the lithium cobalt carbide LiCo₃C (Pm3̄m, #221) (FM spin arrangement) was studied in MS2, where its magnetization M equals 0.94 Bohr magnetons per atom.